transition-state theory on HSE06-D3(BJ)//r2SCAN+rVV10 run on OH-terminated amorphous Al2O3 (7.2 OH nm⁻²), MoO2Cl2 adsorbed on a full inhibitor layer of CF3C2H4SH (bound by CF3C2H4SH + OH* → C3H4SF3* + H2O; 2.7 per nm²), less one molecule per cell,, at a gas pressure of 10 Pa, in a 1.11 nm² simulation cell (remark: not checked against measurements; one patch of a glass that a learned potential made; the slab has a lower form; with estimated vibrations) finished: log10 θ_eq of the intact molecule at 400 °C, neglecting reactions = -2.6
DFT (r2SCAN) run on ceria (CeO2) (Fm-3m), Cl interstitial (Cl_i) finished: Bader charge of the Cl atom in charge state +5 = 1.32 e, Bader charge of the Cl atom in charge state +3 = 0.89 e, Bader charge of the Cl atom in charge state +1 = 0.14 e, Bader charge of the Cl atom in charge state -1 = -0.51 e
B2GP-PLYP-D3(BJ)//ωB97X-D3(BJ) run on gaseous Hf(NEt2), name: (diethylamido)hafnium (remark: not checked against measurements; spin-contaminated) finished: vertical ionization energy = 5.86 eV
HSE06 on r2SCAN geometries run on a-InGaZnO (In:Ga:Zn = 1:1:2), O atom (bonded to 1 Ga and 3 Zn at 1.89 to 2.07 Å), defect-free, melt-quenched sample 5 (remark: such values missed their lab check; a learned potential made the glass) finished: ¹⁷O QCC (C_Q) = -3.02 MHz
DFT (r2SCAN) run on a-InGaZnO (In:Ga:Zn = 5:1:3), O atom (bonded to 4 In; 2.78 Å from the defect) at interstitial H (charge -1; as a hydroxyl; nearest metals Ga at 2.4 Å, In at 2.4 Å, In at 2.7 Å, Ga at 2.9 Å and In at 2.9 Å) (remark: not checked against measurements; a learned potential made the glass; the structure isn't a minimum in HSE06; metals trap two of the electrons, and in HSE06 such forms are almost never as stable as charge +1; includes a lasting rearrangement of the glass; without the cell's charged background, about 0.2 eV higher per unit of positive charge; with the core hole its sign may differ) finished: initial-state O 1s binding energy relative to the average for oxygen in the defect-free film = 0.17 eV, initial-state contribution to the O 1s binding energy shift, referenced to the same atom with no defect present = -0.09 eV
HSE06-D3(BJ)//r2SCAN+rVV10 run on HfF4(100) surface, ligand transfer F* + Hacac → acac* + HF, which hands acac to a top Hf atom (originally bonded to 6 F), surface area of 1.52 nm² per cell (remark: not checked against measurements) finished: binding energy of the reactant on the surface before reaction (negative if bound) = -1.89 eV, energy of the separated products relative to the separated reactants = -1.14 eV, energy of the adsorbed products relative to the separated reactants, before desorption = -1.46 eV, product desorption energy = 0.32 eV, net reaction energy including product desorption, relative to the separated reactants, for the lowest-energy surface form found = -1.23 eV
a mean-field microkinetic model on RPBE//rev-vdW-DF2 (worse than guessing on published processes) run on thermal atomic layer deposition of Rh on Rh(111) using CpRh(CO)2 and H2, doses: 10 Pa for 2 s then 100 Pa for 10 s, with 5 s purges (remark: this model missed its lab check; the model has no sink for the precursor's carbon, so any that stays limits growth; no growth of Rh, with solid C favoured; that may be false, as this functional puts deposition too far uphill; not yet steady; a gap in growth may be false, as a full layer can jam in the model) finished: net per-cycle Rh growth at 200 °C = 0.026 atoms/nm²
optB88-vdW//r2SCAN+rVV10 run on bare Ru(0001) surface, butylamine adsorbed, A = 1.01 nm² per cell (remark: not checked against measurements) finished: E_ads of the molecule (negative = bound) = -1.65 eV
PBEsol on r2SCAN geometries run on Ir interstitial in a-HfO2, in charge state 0, mean value across supercells (remark: not checked against measurements; a learned potential made the glass; a lower path may be missing) finished: effective migration barrier over 10 Å, measured from the lowest site = 2.78 eV
transition-state theory on RPBE run on single Mo adatom at a close-packed step of fcc Co(100) (remark: the same calculation in r2SCAN+rVV10 missed its lab check on barriers; the adatom is metastable, as it's lower once it enters or rearranges the surface) finished: hopping rate per path along the step edge, at its foot, at 25 °C = 7.5e+07 s⁻¹, hopping rate per path along the step edge, at its foot, at 100 °C = 6.2e+08 s⁻¹, hopping rate per path along the step edge, at its foot, at 250 °C = 6.9e+09 s⁻¹, hopping rate per path along the step edge, at its foot, at 400 °C = 2.6e+10 s⁻¹
PBE0-D3(BJ) on r2SCAN+rVV10 geometries run on Si32P4O74 model of phosphosilicate glass with one phosphorus atom per eight silicon atoms, one H2 molecule, most favorable site in one cell, center to nearest glass atom 2.97 Å before insertion, shortest contact after insertion 2.61 Å for H–O (remark: not checked against measurements; the glass is a bond-switching model) finished: insertion energy (from the gas phase, negative when bound) = -0.14 eV
RPBE ΔSCF on r2SCAN+rVV10 geometries run on bare Ir(111), C atom (bonded to O and Co, and to 3 Ir of the surface) of intact adsorbed CoCp(CO)2, coverage 0.98 per nm² (remark: not checked against measurements; partly dissociated, with a bond stretched by over 18%; at best metastable, as a reacted form is lower) finished: C 1s core-level shift relative to C bonded to O and Co in gas-phase CoCp(CO)2, after adding the work function of the adsorbate-free surface = -2.09 eV
DFT (r2SCAN) run on ferroelectric ZrO2 (space group Pca2_1) doped with yttrium at 12.5% of the cation sites in clusters of neighboring atoms and compensated by vacancies at 3.12% of the oxygen sites, mechanically free, Zr28Y4O62 cell, monodomain, long axis as 1, polarization as 3, sign of P taken from the fluorite reference (remark: not checked against measurements; the polar phase is strongly distorted) finished: C11 = 317 GPa, C22 = 388 GPa, C33 = 387 GPa, C23 = 134 GPa, C13 = 103 GPa, C12 = 127 GPa
DFT (r2SCAN) run on low-density amorphous structure of InGaZnO4 at 4.75 grams per cubic centimetre, O atom (neighbours Ga at 1.84 Å (which has 4 O), Ga at 1.88 Å (3 O), Ga at 1.94 Å (4 O); 2.72 Å from the defect) at an O vacancy (charge +1; the missing O was bonded to 2 In and 1 Ga; nearest metals Ga at 1.8 Å, In at 2.3 Å, In at 2.6 Å, Zn at 2.7 Å and Ga at 3.1 Å) (remark: a learned potential made the glass; this form is never the stable one in HSE06) finished: s-projected atomic spin population (PAW sphere) = 0.007 electrons, p spin population ρ_p inside the atom's PAW sphere = 0.053 electrons
DFT (r2SCAN) run on interstitially O-doped asymmetric Σ75 52.2° (3 -4 0)/(2 -11 10) GB of CsCl-type NiAl, site ranked 73 of 141 by stability with a machine-learned interatomic potential (1 = most stable), 0.81 solute atoms/nm² (remark: not checked against measurements; it moved off that site as it relaxed; may depend on the cell's size) finished: energy change on segregation from the most stable site in bulk NiAl (negative for binding) = -1.55 eV
PBEsol on HSE06 geometries run on Si, Ru interstitial (Ru_i), charge +1, spin 1/2, about D2d symmetry, nucleus: Si with 4 Si at 2.35 to 2.38 Å and 1 Ru at 2.77 Å, 2.77 Å from the atom with the most spin, mean of 2 alike finished: local spin population from Voronoi analysis = 0.027 electrons